Calculated properties

| compound | space group | theory | result |
|---|---|---|---|
| Y<sub>2</sub>MgCoO<sub>6</sub> | No. 14 | r2SCAN+U | nearest neighbours (Co–O) 1.87 Å; nearest neighbours (Mg–O) 2.02 Å; nearest neighbours (Y–O) 2.25 Å |
| Mg<sub>5</sub>CuZn<sub>4</sub> | No. 123 | r²SCAN | nearest neighbours (Mg–Cu) 2.72 Å; nearest neighbours (Mg–Zn) 2.80 Å |
| K<sub>4</sub>AgCu<sub>3</sub>F<sub>12</sub> | No. 229 | r²SCAN | nearest neighbours (Cu–F) 1.86 Å; nearest neighbours (Ag–F) 2.25 Å; nearest neighbours (K–F) 2.91 Å |
| C<sub>14</sub>H<sub>2</sub>F<sub>10</sub>N<sub>2</sub>O<sub>2</sub> | No. 14 | r2SCAN+rVV10 | nearest neighbours (H–N) 1.02 Å; nearest neighbours (C–O) 1.22 Å; nearest neighbours (C–F) 1.32 Å; nearest neighbours (C–C) 1.38 Å |
| Ge(TeO<sub>3</sub>)<sub>2</sub> | No. 14 | r²SCAN | nearest neighbours (Ge–O) 1.88 Å; nearest neighbours (Te–O) 1.88 Å |
| LaPdSi2 | Cmcm | r²SCAN | nearest neighbours (Pd–Si) 2.44 Å; nearest neighbours (Si–Si) 2.45 Å; nearest neighbours (La–Si) 3.25 Å |
| CsBaPuCl<sub>6</sub> | No. 163 | r2SCAN+rVV10 | nearest neighbours (Pu–Cl) 2.73 Å; nearest neighbours (Ba–Cl) 3.06 Å; nearest neighbours (Cs–Cl) 3.42 Å |
| Cs2ScI5 | I4mm | r2SCAN+rVV10 | nearest neighbours (Sc–I) 2.67 Å; nearest neighbours (Cs–I) 4.02 Å |
| Al5Si | P-62m | r²SCAN | nearest neighbours (Al–Al) 2.76 Å; nearest neighbours (Al–Si) 2.79 Å |
| Ti<sub>8</sub>RhPd<sub>3</sub> | No. 123 | r²SCAN | nearest neighbours (Ti–Rh) 2.69 Å; nearest neighbours (Ti–Pd) 2.73 Å |
| Ti<sub>3</sub>MnRh<sub>2</sub> | No. 123 | r²SCAN | nearest neighbours (Ti–Mn) 2.57 Å; nearest neighbours (Ti–Rh) 2.64 Å |
| Mn(SO<sub>4</sub>)F | No. 2 | r2SCAN+U | nearest neighbours (S–O) 1.45 Å; nearest neighbours (Mn–F) 1.84 Å; nearest neighbours (Mn–O) 1.92 Å |